With r2SCAN, we obtain for BiAsO<sub>4</sub> [I4<sub>1</sub>/a, No. 88] a lowest antisite pair formation energy of 4.54 eV.
Calculations on TaZrN [P4/nmm, No. 129] with r2SCAN yield a lowest antisite pair formation energy of 2.22 eV.